Calculated properties

We ran rev-vdW-DF2 on SiH3CH3 adsorbed on Si-terminated tetragonal MoSi2(112) precovered with 4.0 N(CH3)2 per nm² (1.24 nm² of surface per periodic cell) (remark: this method missed its lab check on clean surfaces) and found that its adsorption energy (negative values indicate binding) is -0.29 eV and its adsorption energy relative to that on the clean surface (positive = destabilized) is 0.02 eV. When hexafluoroacetylacetone (enol) adsorbed on a free monolayer of WS2 (associative (non-dissociative) adsorption at 0.72 nm⁻²) is calculated with rev-vdW-DF2//r²SCAN+rVV10 (remark: not checked against measurements), the E_ads (negative for stable adsorption) is -0.50 eV. We ran rev-vdW-DF2 on Si2Cl6 on Si-precovered (8.8 nm⁻²), Si-terminated C54-TiSi2(111) (1.36 nm² of surface per periodic cell) (remark: this method missed its lab check on clean surfaces) and found that its adsorption energy (negative values indicate binding) is -0.55 eV and its adsorption energy relative to that on the clean surface (positive = destabilized) is -0.06 eV. When acetic acid adsorbed on chlorinated α-Al2O3(0001), with 5.1 terminal Cl and 5.1 bridging OH per nm² (associative (non-dissociative) adsorption at 0.73 nm⁻²) is calculated with RPBE-D3//r²SCAN+rVV10 (remark: not checked against measurements), the E_ads (negative for stable adsorption) is -0.76 eV.